GeSi7 (space group P-43m, No. 215) by WC (remark: doubtful: it includes the strain energy of another functional's geometry) => formation energy per atom 0.01 eV per atom
K4ZnBi2 (space group C222_1, No. 20) by PET-OMat-S (machine-learned potential) => formation energy per atom -0.35 eV per atom
ZrSnPtSe6 (space group R3, No. 146) by PW91 (remark: doubtful: it includes the strain energy of another functional's geometry) => formation energy per atom -0.63 eV per atom
Ga5AlN6 (space group P3m1, No. 156) by DFT-PBEsol (remark: doubtful: it includes the strain energy of another functional's geometry) => formation energy per atom -0.89 eV per atom
TiReSe4 (space group P-6m2) by DFT-r2SCAN (remark: doubtful: it includes the strain energy of another functional's geometry) => formation energy per atom -0.65 eV per atom
Ga4As3 (space group R-3m, No. 166) by DFT-PBEsol => formation energy per atom -0.06 eV per atom
CdSnCuO3 (space group Pmm2, No. 25) by DFT-PBE (remark: doubtful: it includes the strain energy of another functional's geometry) => formation energy per atom -0.84 eV per atom
Ge2V2Te5 (space group P-3m1), P-3m1 order with 0% unlike pairs by PET-OMat-S (machine-learned potential) (remark: doubtful: it includes the strain energy of another functional's geometry) => formation energy per atom -0.08 eV per atom